First-principles data

Q: What does r²SCAN give for the (0001) surface plane of rhombohedral LuYO2F2 (R3m)?
A: The specific surface energy is 0.53 J m-2.

Task: estimate the r²SCAN result for the (101) surface plane of orthorhombic LaNbN2 (Pnma).
Answer: specific surface energy 1.44 J m-2

Task: estimate the r2SCAN+rVV10 result for the (001) surface plane of tetragonal Hf2Zr2O (P4/mmm).
Answer: specific surface energy 1.94 J m-2

Task: estimate the r²SCAN result for the (111) surface of Y5Mg24 (I-43m).
Answer: specific surface energy 0.91 J m-2

Q: What does r²SCAN give for the (11-1) surface plane of monoclinic BiMg4Al3Cr4S16 (P2/m)?
A: The specific surface energy is 0.69 J m-2.

Task: estimate the r²SCAN result for the (111) surface plane of orthorhombic CaGa2B2O7 (Cmcm).
Answer: specific surface energy 1.03 J m-2

Q: What does r²SCAN give for the (1-10) surface plane of triclinic potassium dimolybdate (P-1)?
A: The specific surface energy is 0.29 J m-2.

Task: estimate the r²SCAN result for the (111) surface of GdYAl4 (F-43m).
Answer: specific surface energy 1.33 J m-2

Task: estimate the r²SCAN result for the (100) surface of CdAl2Se4 (Fd-3m).
Answer: specific surface energy 0.45 J m-2

Task: estimate the r²SCAN result for the (001) surface plane of tetragonal Ba4Zr3O10 (I4/mmm).
Answer: specific surface energy 0.58 J m-2

Task: estimate the r²SCAN result for the (02-21) surface plane of rhombohedral Li2Cu3Ga (R-3m).
Answer: specific surface energy 1.25 J m-2

Q: What does r²SCAN give for the (010) surface plane of orthorhombic Sr3Pd2Bi3 (Cmcm)?
A: The specific surface energy is 0.45 J m-2.

Q: What does r2SCAN+rVV10 give for the (31-1) surface of Cd2Sn2SbP3 (C2) (remark: may be polar)?
A: The specific surface energy is 0.74 J m-2.

Q: What does r2SCAN+rVV10 give for the (112) surface plane of tetragonal ordered MgTe0.5Se0.5 (I-42d)?
A: The specific surface energy is 0.63 J m-2.

Q: What does r²SCAN give for the (001) surface of Ti2CuN (Cmcm)?
A: The specific surface energy is 1.93 J m-2.

Task: estimate the r²SCAN result for the (011) surface plane of monoclinic Ag2NiF4 (P21/c).
Answer: specific surface energy 0.52 J m-2